compound  space group  system  method  remark  energy of formation [eV]
L12 lanthanum tristannide  Pm-3m, cubic  neutral Sn interstitial, 32-atom cell, Sn-rich growth conditions  r2SCAN meta-GGA  doubtful: it includes the strain energy of another functional's geometry  2.21